Calculations on amorphous Hf95Al5 oxynitride with 14% N with r2SCAN+rVV10 (remark: a learned potential made the glass) yield a density of 9.56 g/cm³.
With DFT (r2SCAN), we obtain for amorphous Co65B30Fe5 (remark: a learned potential made the glass) a density of 8.02 g/cm³.
Calculations on amorphous HfO₂-ZrO₂ (43 mol% ZrO₂, balance HfO₂) with r2SCAN+rVV10 (remark: a learned potential made the glass) yield a density of 7.845 g/cm³, a Young's modulus of 153.495 GPa, a mean coordination of the cations of 6.590, a mean bond length of 2.121 Å and a formation energy of -3.705 eV/atom.
Calculations on amorphous SnO₂-HfO₂ (molar ratio 80:20) with r2SCAN+rVV10 (remark: a learned potential made the glass) yield a density of 7.120 g/cm³, a Young's modulus of 137.790 GPa, a mean coordination of the cations of 5.970, a mean bond length of 2.079 Å and a formation energy of -2.133 eV/atom.
With r2SCAN+rVV10, we obtain for amorphous Ta₂O₅-TiO₂-Ga₂O₃ (molar ratio 81.3:13.1:5.6) (remark: a learned potential made the glass) a density of 7.017 g/cm³, a Young's modulus of 86.431 GPa, a mean coordination of the cations of 5.455, a mean bond length of 1.943 Å and a formation energy of -2.987 eV/atom.
Calculations on amorphous Al₂O₃–SiO₂–SrO (43.9 mol% Al₂O₃, 44.6 mol% SiO₂, 11.5 mol% SrO) with a learned potential yield a density of 2.812 g/cm³, a number density of 76.355 atoms/nm³ and a mean coordination of the cations of 4.447.
With r2SCAN+rVV10, we obtain for amorphous Si₀.₆₆Al₀.₃₄O₀.₅N₀.₈₉ (remark: a learned potential made the glass) a density of 2.965 g/cm³, a Young's modulus of 196.809 GPa, a mean coordination of the cations of 4.081, a mean bond length of 1.762 Å and a formation energy of -1.762 eV/atom.
With r2SCAN+rVV10, we obtain for amorphous Se₇₆Sb₁₇Ga₇ (remark: a learned potential made the glass) a density of 4.785 g/cm³, a Young's modulus of 17.330 GPa, a mean bond length of 2.510 Å and a formation energy of -0.137 eV/atom.
With r2SCAN+rVV10, we obtain for amorphous Al₂O₃-SiO₂-SrO (molar ratio 63.9:27.9:8.2) (remark: a learned potential made the glass) a density of 3.071 g/cm³, a Young's modulus of 129.939 GPa, a mean coordination of the cations of 4.584, a mean bond length of 1.845 Å and a formation energy of -3.182 eV/atom.
Calculations on amorphous Sb₅₃Te₂₆Se₂₁ with r2SCAN+rVV10 (remark: a learned potential made the glass) yield a density of 5.74 g/cm³.
Calculations on amorphous Nb₂O₅–TiO₂–TeO₂ (30.7 mol% Nb₂O₅, 44.4 mol% TiO₂, 24.8 mol% TeO₂) with r2SCAN+rVV10 (remark: a learned potential made the glass) yield a density of 4.504 g/cm³, a Young's modulus of 82.000 GPa, a mean coordination of the cations of 5.355, a mean bond length of 1.958 Å and a formation energy of -2.674 eV/atom.
Calculations on amorphous In44Zn37Si19 oxide with r2SCAN+rVV10 (remark: a learned potential made the glass) yield a density of 5.579 g/cm³, a Young's modulus of 92.826 GPa, a mean coordination of the cations of 4.817, a mean bond length of 2.021 Å and a formation energy of -1.991 eV/atom.
Calculations on amorphous Si₀.₅₈Al₀.₃₃Sr₀.₀₉O₀.₇N₀.₇ with r2SCAN+rVV10 (remark: a learned potential made the glass) yield a density of 3.08 g/cm³.
Calculations on amorphous Si69Y31 oxide with a learned potential yield a density of 3.118 g/cm³, a number density of 69.883 atoms/nm³ and a mean coordination of the cations of 4.732.
Calculations on amorphous Si18Ge12Te39.9Se30.1 with a learned potential yield a density of 4.227 g/cm³, a number density of 28.780 atoms/nm³ and a mean coordination of 2.627.
With r2SCAN+rVV10, we obtain for amorphous Hf59Al24Ta17 oxide (remark: a learned potential made the glass) a density of 8.06 g/cm³.
With r2SCAN+rVV10, we obtain for amorphous Al₂O₃-MgO-SiO₂ (molar ratio 66.7:25:8.3) (remark: a learned potential made the glass) a density of 3.07 g/cm³.
Calculations on amorphous Al61La25Ti14 oxide with r2SCAN+rVV10 (remark: a learned potential made the glass) yield a density of 4.26 g/cm³.
With r2SCAN+rVV10, we obtain for amorphous HfO₂–Al₂O₃–ZrO₂–BaO (65.2 mol% HfO₂, 8.7 mol% Al₂O₃, 17.4 mol% ZrO₂, 8.7 mol% BaO) (remark: a learned potential made the glass) a density of 7.52 g/cm³.
With r2SCAN+rVV10, we obtain for amorphous Si83Al17 oxide (remark: a learned potential made the glass) a density of 2.30 g/cm³.
Calculations on amorphous Hf74Al18La8 oxynitride with 25% N with r2SCAN+rVV10 (remark: a learned potential made the glass) yield a density of 8.51 g/cm³.
Calculations on amorphous La₀.₄₉Hf₀.₂₆Ba₀.₂₅O₁.₂₃N₀.₁₈ with r2SCAN+rVV10 (remark: a learned potential made the glass) yield a density of 6.65 g/cm³.
Calculations on amorphous Sb₅₀Te₂₀Se₁₇Ge₁₃ with r2SCAN+rVV10 (remark: a learned potential made the glass) yield a density of 5.781 g/cm³, a Young's modulus of 27.792 GPa, a mean coordination of 2.893, a mean bond length of 2.772 Å and a formation energy of 0.016 eV/atom.
With DFT (r2SCAN), we obtain for B₁₀Co₄₀Fe₅₀ glass (remark: a learned potential made the glass; some cells are partly ordered) a density of 7.96 g/cm³.
Calculations on amorphous Co49Ni35B16 with DFT (r2SCAN) (remark: a learned potential made the glass; some cells are partly ordered) yield a density of 8.48 g/cm³.
Calculations on amorphous Se₅₃.₅Sb₁₉Ge₁₈Te₉.₄ with a learned potential yield a density of 4.698 g/cm³, a number density of 31.241 atoms/nm³ and a mean coordination of 2.635.
Calculations on amorphous Ge₄₉Se₃₁In₂₀ with r2SCAN+rVV10 (remark: a learned potential made the glass) yield a density of 5.40 g/cm³.
Calculations on amorphous In14Ga8Te73Se5 with r2SCAN+rVV10 (remark: a learned potential made the glass) yield a density of 5.669 g/cm³, a Young's modulus of 24.252 GPa, a mean coordination of 2.920, a mean bond length of 2.801 Å and a formation energy of -0.141 eV/atom.
With DFT (r2SCAN), we obtain for Ni₈₅B₉P₆ glass (remark: a learned potential made the glass) a density of 8.514 g/cm³, a mean coordination of 11.967, a mean bond length of 2.419 Å and a formation energy of -0.048 eV/atom.
With r2SCAN+rVV10, we obtain for amorphous S₅₉Te₂₂Ge₁₉ (remark: a learned potential made the glass) a density of 3.432 g/cm³, a Young's modulus of 15.951 GPa, a mean coordination of 2.423, a mean bond length of 2.320 Å and a formation energy of -0.115 eV/atom.
With DFT (r2SCAN), we obtain for Fe₆₉B₂₆Ta₅ glass (remark: a learned potential made the glass) a density of 8.05 g/cm³.
With r2SCAN+rVV10, we obtain for amorphous SiO₂–GeO₂–CaO (62 mol% SiO₂, 29 mol% GeO₂, 9 mol% CaO) (remark: a learned potential made the glass) a density of 2.798 g/cm³, a Young's modulus of 59.225 GPa, a mean coordination of the cations of 4.195, a mean bond length of 1.756 Å and a formation energy of -2.628 eV/atom.